The recoil ejection of WCl from the surface of pristine W(110) after an uptake of 4.7 Cl atoms nm⁻² (kick along the outward normal to the group WCl as a whole with ligands that it shared with its neighbours, which has 10 W-W, 1 W-Cl and 2 Cl-W bonds to the surface and whose W lies 1.83 Å below the highest atom, 0.85 nm² cell at 0 K, one trajectory after a recoil of 13.84 eV) was studied in r2SCAN molecular dynamics, where its net spin moment inside the atomic spheres of the WCl at 15.72 fs equals 0.00 μB, its net spin moment inside the atomic spheres of the WCl at 32.84 fs equals 0.00 μB, its net spin moment inside the atomic spheres of the WCl at 52 fs equals 1.85 μB, its net spin moment inside the atomic spheres of the WCl at 69.56 fs equals 2.41 μB, its net spin moment inside the atomic spheres of the WCl at 95.32 fs equals 3.21 μB and its net spin moment inside the atomic spheres of the WCl at 124.28 fs equals 3.59 μB.